First-principles data

monoclinic Cd3PbSe2S2 [C2] by MS1 => formation energy -0.5 eV/atom
rhombohedral SnY2N [R-3m] by BEEF-vdW => formation energy -1.2 eV/atom
tetragonal Al5Ni [I4/mcm] by WC (remark: doubtful: it includes the strain energy of another functional's geometry) => formation energy -0.3 eV/atom
tetragonal AlTlCu2Te4 [I-42m] by r2SCAN+D3(BJ)-ATM => formation energy -0.3 eV/atom
orthorhombic NbAlSn2O6 [Pmm2] by GGA-PBEsol (remark: doubtful: it relaxed to a cell whose proportions differ from the given one's by over 8%) => formation energy -2.2 eV/atom
monoclinic ZnMgCa4O6 [C2/m] by GGA-PBEsol => formation energy -2.7 eV/atom
Sr3ZnGe3Si2 [P-62m] by r²SCAN => formation energy -0.3 eV/atom
Sc2NiIn [P4/mmm] by MS0 => formation energy -0.5 eV/atom
tetragonal CuMgBaAs2 [I-4m2] by OFR2 => formation energy -0.8 eV/atom
CsGaTe2 [C2/c] by r2SCAN+D3(BJ) (remark: doubtful: it includes the strain energy of another functional's geometry) => formation energy -0.9 eV/atom
BaCaN12 [Pm] by HSE (remark: doubtful: two programs disagree under PBEsol) => formation energy 0.0 eV/atom
Nb3AlCN [P-3m1] by r2SCAN+SOC => formation energy -0.8 eV/atom
monoclinic Zn2Cd3SeS3Te [Cm] by optB88-vdW (remark: doubtful: it includes the strain energy of another functional's geometry) => formation energy -0.7 eV/atom
CuGaSn [Fmmm] by HSE => formation energy 0.0 eV/atom
trigonal PNS [P32] by RPA@r2SCAN => formation energy -0.1 eV/atom
monoclinic Mg4BrClI6 [Cm] by PET-OMAD-S+D3(BJ) (machine-learned potential) => formation energy -1.5 eV/atom
rhombohedral GaLuO3 [R-3c] by GGA-PBEsol => formation energy -2.7 eV/atom
Ba3SeTe2 [P-3m1] by GGA-PBEsol => formation energy -1.9 eV/atom
trigonal Ge2Bi2S5 [P-3m1] by rVV10 => formation energy -0.4 eV/atom
orthorhombic Sn4SSe2Te [Cmmm] by DFT-LDA => formation energy -0.5 eV/atom
Mg3CuS3Se [Cm] by GGA-PBEsol => formation energy -1.0 eV/atom
orthorhombic RhB2 [Pmmn] by GGA-PBEsol => formation energy -0.1 eV/atom
monoclinic SnHfS2Se2 [Pm] by r2SCAN+rVV10 => formation energy -1.1 eV/atom
CuAgGaAlO4 [I-4] by GAM => formation energy -1.3 eV/atom